formula	symmetry	system	functional	result
ScZr3Ru4	No. 47	Ru-99 Moessbauer spectrometry	DFT (r2SCAN)	mean isomer shift against Ru metal -0.07 mm/s
Ca2Pd3ZnAl4	No. 115	-	DFT (r2SCAN)	shear modulus 18.8 GPa; Young's modulus 52.6 GPa; Poisson ratio 0.40; density 5.00 g/cm³; hydrostatic bulk modulus 85.8 GPa; universal anisotropy index 0.78